DFT results

Task: estimate the HISS result for interstitial O near SiO$_{2}$ on the (0001) and (000-1) faces of 4H-SiC (0.7 Å into the amorphous SiO2 from interface 1, the Si face, (0001), of 4H-SiC against SiO2, bonded to 1 C + 1 Si at charge +2, bonded to 1 Si at charge -2) (remark: one site in one model; the same calculation in HSE06 missed its lab check).
Answer: effective correlation energy U for defect charge q = +1 -0.05 eV, effective correlation energy U for defect charge q = 0 3.43 eV and effective correlation energy U for defect charge q = -1 -0.43 eV